We ran r2SCAN on CoPt3Cu (R3m) (remark: the magnetic order is undecided) and found that its largest site-resolved magnetic moment is 2.19 μB, its net magnetization is 0.46 T, its magnitude of the spin polarisation of the Fermi-level density of states is 41 % and its ferromagnetic stabilization energy relative to the lowest competing magnetic order is 0.0 meV per magnetic atom.

We ran r2SCAN on H in an interstitial position (H_{i}) in Nb5C2 (C2/c) and found that its binding energy of a single interstitial H atom is 0.72 eV, its relaxation volume of one H interstitial is 1.0 Å³ and its difference in total cell magnetic moment (with minus without one interstitial H atom) is 0.00 μB.

When ordered Sr0.5Ca0.5SO4 (Pmmn) (gap: HSE06, wavelength: 589, thickness: 500) is calculated with r2SCAN with independent particles and HSE06's gap, at long wavelengths, the zero-frequency IPA refractive index n(0) is 1.59 and the long-wavelength birefringence in the independent-particle approximation is 0.036.

When Au18Al17PS36 (P-3m1) is calculated with B3LYP, the ρ_calc is 5.86 g/cc.

When Ga11AlO18 (Cm) is calculated with r2SCAN+rVV10, the ΔHf is -2.24 eV atom⁻¹.

When Sr2Ir6TlGe2Si2As2 (I4/mmm) is calculated with r2SCAN, the shear modulus G is 46 GPa and the Young's modulus (Y) is 116 GPa.

When KIn(SH)4 (I-4) is calculated with r2SCAN+rVV10, the cell volume per atom is 20.4 Å3/atom.

When FeAlO3 (R-3) is calculated with r2SCAN+U, the O vacancy formation energy E_vac at the surface is 3.36 eV.